Formula; Space group; Functional; Atomic volume [Å³/atom]
half-Heusler YPdBi; F-43m; r2SCAN+rVV10; 24.6